crystal; case; method; remark; result
amorphous oxide of In and Ga in the atomic ratio 1:1; "O atom (bonded to 2 In and 1 Ga; 3.68 Å from the defect) at an O vacancy holding one H (charge +1; as H on metal; the missing O was bonded to 2 In and 2 Ga; nearest metals In at 2.2 Å, Ga at 2.4 Å, Ga at 2.4 Å, In at 2.8 Å and Ga at 3.4 Å)"; LAK on r2SCAN geometries; "such values missed their lab check; a learned potential made the glass"; ¹⁷O quadrupolar coupling constant C_Q 4.33 MHz
gas-phase reaction MgPh2 → MgPh + Ph; -; a collision-limit estimate on ωB97M(2)//PBE0-D3(BJ); not checked against measurements; "common logarithm of an upper bound on the high-pressure-limit rate constant in s⁻¹ at 200 °C -14.7; common logarithm of an upper bound on the high-pressure-limit rate constant in s⁻¹ at 300 °C -8.8; common logarithm of an upper bound on the high-pressure-limit rate constant in s⁻¹ at 400 °C -4.7"